Computed values

Q: What does HSE06 hybrid DFT give for indium substituting for tin in D019 Ti3Sn (P63/mmc) (1 in 6)?
A: The substitutional energy is 0.59 eV.